DFT results

Within r2SCAN meta-GGA, interstitial H in AlCZr₂ MAX phase (space group P6₃/mmc) is found to have a binding energy of a single interstitial H atom of 0.52 eV, an excess volume of the cell with one added H atom over the pristine cell of 0.6 Å³ and a change in total magnetic moment of the cell on adding one H atom of 0.00 Bohr magnetons.
wurtzite indium mononitride was studied in HSE06 hybrid DFT, where its calculated bandgap energy equals 0.7 eV. As measured, it has a band gap of 0.7 eV (approximate).
The (112) surface of Sc4Zr3O12 (space group P-1) was studied in r²SCAN+rVV10, where its electron affinity χ from a semilocal functional equals 2.37 eV and its semilocal IP equals 7.00 eV.
BiGdSr (space group I4/mmm) was studied in DFT-LDA, where its ΔHf equals -0.8 eV per atom.
Within r2SCAN meta-GGA, LuMg2Cr3S8 (space group R-3m) is found to have a volume per atom of 20 Å³/atom.
Within r²SCANh, a neutral O vacancy in NiWO4 (space group P2/c) (O-rich) is found to have an E_f of 5.3 eV.
Within r²SCAN+U, Ca₃Fe₂O₈Ti (space group P2₁) is found to have a modulus of rigidity of 70 GPa and an elastic modulus of 181 GPa.
Zn on Sb's site in Sb2Se2S (space group R-3m) was studied in a hydrogen-like model (on r²SCAN+rVV10's band mass) (remark: a hydrogen-like estimate), where its acceptor transition level relative to the valence band maximum equals 0.00 eV and its energy separation between the deepest defect level and the nearest band edge equals 0.00 eV.
Within HSE06 hybrid DFT, NaSmTiO4 (space group P4/nmm) (remark: 4f levels left out) is found to have a calculated bandgap energy of 4.3 eV.
The (001) surface plane of Co₂Ga₈Mn (space group Cmmm) was studied in r2SCAN meta-GGA, where its surface energy σ equals 1.2 J m⁻².
The (001) surface plane of Ge₂ZnZr (space group P4/nmm) was studied in r2SCAN meta-GGA, where its surface energy σ equals 1.2 J m⁻².
Within HSE06 hybrid DFT, perovskite BiO₃Sr is found to have a ΔHf of -1.8 eV per atom.